First-principles data

GGA-PBE gives an ordered Hf0.5Ti0.5O2(001) slab [C2/m] (d_slab = 6.5 Å) an IP of 8.6 eV.
GGA-PBEsol predicts that the (11-20) surface of SnGe4C [P3m1] (7.7 Å film) has a nearest-neighbor distance averaged over all atoms of 2.257 Å, a z_max − z_min of the slab's atomic positions of 7.167 Å and a shortest nearest-neighbor distance of 1.888 Å.
GGA-PBE gives Ge_Si (site 1 of 2) in ordered Hf0.5Zr0.5SiO4 [I-4m2] (1 out of 6) a length of lattice vector a of 6.666 Å, a unit-cell edge length c of 6.067 Å, an average distance from the impurity site to the 4 nearest atoms of 1.745 Å and a relative change in volume per atom of 1.346 %.
GGA-PBE gives an In1 N3 Sc2(010) slab [Immm] (d_slab = 9.2 Å) a computed lowest direct band-gap energy E_dir of 1.375 eV.
PBE+D3(BJ) gives a two-dimensional crystal of gallium monosulfide [R3m] (number of layers: 3) a cleavage energy Ecl of 0.3 J/m2.
WC predicts that a body-centered tetragonal zinc monoxide(100) slab (d_slab = 11.1 Å) has a computed lowest direct band-gap energy E_dir of 0.971 eV. In the lab, bulk ZnO (P63mc) shows a band gap of 3.44 eV.
GGA-PBEsol gives the (100) surface of BaSrF4 [P4/nmm] (4.2 Å film) a γ_surf of 0.4 J/m2.
GGA-PBEsol predicts that ordered Ga0.5Al0.5As0.75P0.25 [Pm] has a formation energy per atom of -0.4 eV atom⁻¹.
PBE+D3(BJ) predicts that ordered Mg0.5Cd0.5Cl2 [C2/m] has a length of lattice vector a of 11.91 Å, a b-axis length of 3.727 Å and a unit-cell edge length c of 6.510 Å.
GGA-PBEsol predicts that chalcopyrite copper thiogallate has a length of lattice vector a of 5.310 Å and a unit-cell edge length c of 10.55 Å. In experiments on it, a = 5.36, c = 10.49 Å (tetragonal).
GGA-PBEsol predicts that Ag2 Bi1 Li4 Sb1 [P4/nmm] has a length of lattice vector a of 4.333 Å and a unit-cell edge length c of 15.11 Å.
GGA-PBEsol gives γ′-Co3Al a DOS near EF (about ±0.2 eV) of 1.540 states/eV per atom, a mean magnitude of the group velocity on the Fermi surface of 1.565 10⁵ m/s, a spin polarisation near the Fermi level of -85.05 % and a max. atomic spin moment ms of 1.349 μ_B.
GGA-PBEsol predicts that HfZrTiN3 [P3m1] has a C33 of 456.4 GPa, a C44 of 204.3 GPa, a Poisson's ratio (Hill) of 0.243, a polycrystalline longitudinal elastic wave velocity vl of 7.421 km/s, a polycrystalline transverse sound velocity of 4.326 km/s and a Debye temperature from elastic constants of 645.1 K.
GGA-PBE predicts that the (11-20) surface of AgCrS2 [R3m] (3.5 Å film) (remark: doubtful: it includes the strain energy of another functional's geometry) has a γ_surf of 0.4 J/m2.
GGA-PBEsol gives Ni2MnAl [P4/mmm] a volume per atom of 12 A^3/atom.
LDA predicts that a sheet of Sb4Se3Te3 [Pm] (2 layers) has a computed lowest direct band-gap energy E_dir of 0.336 eV.